Relaxed structures from a DFT study of the gas-phase ligand exchange Ir(acac)(cod) + TiCl4 → Ir(cod)Cl + Ti(acac)Cl3; acac: acetylacetonate, cod: 1,5-cyclooctadiene

They can include metastable forms and fragments. Learned potentials proposed many of the starting structures.

The products' complex (13 C, 4 Cl, 19 H, 1 Ir, 2 O and 1 Ti atoms, singlet), relaxed in ωB97X-D3(BJ):
40
pbc="F F F"
Ir -0.751 1.007 0.582
C 1.73 -0.652 -5.143
H 2.039 0.401 -5.242
H 2.617 -1.294 -5.08
H 1.147 -0.907 -6.041
C 0.851 -0.782 -3.936
O -0.229 -0.07 -3.973
C 1.168 -1.61 -2.871
H 2.093 -2.183 -2.902
C 0.284 -1.791 -1.781
C 0.629 -2.732 -0.663
H -0.251 -3.34 -0.411
H 0.869 -2.117 0.22
H 1.485 -3.375 -0.902
O -0.818 -1.18 -1.673
C 0.766 1.964 1.633
H 1.316 2.623 0.95
C 1.055 0.571 1.542
H 1.801 0.285 0.789
C 0.919 -0.388 2.722
H 1.701 -1.161 2.656
H 1.118 0.153 3.66
C -0.469 -1.053 2.755
H -0.434 -2.006 2.206
H -0.763 -1.307 3.79
C -1.531 -0.191 2.097
H -2.383 -0.754 1.695
C -1.76 1.178 2.412
H -2.769 1.565 2.224
C -0.966 1.921 3.483
H -0.638 1.212 4.259
H -1.625 2.64 3.992
C 0.235 2.661 2.871
H 1.041 2.8 3.615
H -0.081 3.671 2.564
Ti -1.576 0.391 -2.723
Cl 0.274 1.577 -1.498
Cl -2.78 0.844 -0.684
Cl -3.194 -0.873 -3.515
Cl -2.118 2.302 -3.679

The products' complex (13 C, 4 Cl, 19 H, 1 Ir, 2 O and 1 Ti atoms, singlet), relaxed in ωB97X-D3(BJ):
40
pbc="F F F"
Ir 0.815 -1.054 0.253
C -2.404 1.912 -4.568
H -3.21 1.467 -5.171
H -2.604 2.98 -4.408
H -1.467 1.79 -5.133
C -2.287 1.16 -3.277
O -2.088 -0.112 -3.408
C -2.393 1.78 -2.043
H -2.567 2.855 -2.002
C -2.368 1.041 -0.836
C -2.591 1.713 0.488
H -3.473 1.265 0.969
H -2.728 2.798 0.395
H -1.723 1.495 1.129
O -2.172 -0.207 -0.793
C 1.547 -2.26 1.785
H 1.213 -3.292 1.621
C 0.585 -1.354 2.315
H -0.418 -1.759 2.5
C 0.968 -0.148 3.169
H 0.194 0.017 3.933
H 1.893 -0.367 3.723
C 1.131 1.119 2.311
H 1.853 1.82 2.768
H 0.17 1.657 2.271
C 1.535 0.794 0.885
H 1.252 1.558 0.149
C 2.629 -0.05 0.534
H 3.089 0.124 -0.446
C 3.536 -0.701 1.574
H 3.59 -0.062 2.469
H 4.562 -0.752 1.18
C 3.05 -2.115 1.935
H 3.367 -2.398 2.955
H 3.515 -2.842 1.252
Ti -1.608 -1.52 -2.235
Cl -3.561 -2.531 -2.134
Cl -0.745 -2.767 -0.362
Cl -0.643 -2.784 -3.765
Cl 0.557 -0.267 -1.984
